Calculated properties

a-Ga2O3, Ga atom (bonded to 4 O; 3.30 Å from the defect) at interstitial H (charge +1; as a hydroxyl; nearest metals Ga at 2.4 Å, Ga at 2.7 Å, Ga at 3.1 Å, Ga at 3.3 Å and Ga at 3.3 Å) | HSE06 on r2SCAN geometries (remark: such values missed their lab check; a learned potential made the glass) | quadrupole coupling C_Q of ⁷¹Ga 37.0 MHz